DFT results

hcp Ru (P63/mmc), +2.25% biaxial strain in the (10-10) plane, other dimensions held by PET-OMAD-S (machine-learned potential) -> energy difference ΔE with respect to the unstrained lattice 31.41 meV/atom, ⟨σ∥⟩ (tension positive) 16.02 GPa
wurtzite BeS (P63mc) by DFT-r2SCAN -> mean atomic volume 14.6 A^3/atom